orthorhombic (Pca2_1) Hf0.5Zr0.5O2(001) ferroelectric capacitor with O-terminated IrO2(100) electrodes at zero bias, 8 cation planes thick, ordered alloy, rutile IrO2 strained to fit the film, abrupt single-domain model, polarization counted from cubic fluorite, with 1/2 O added for each outermost cation at its top interface, polarized toward the top interface by spin-polarized r²SCAN+rVV10 on geometries relaxed without spin (remark: not checked against measurements; an electrode reconstructed; the reference film became distorted at an interface; includes any change in the interface's reconstruction) -> oxidation energy of the stoichiometric interface (relative to O2 at 0 K, uncorrected) -0.89 eV per O added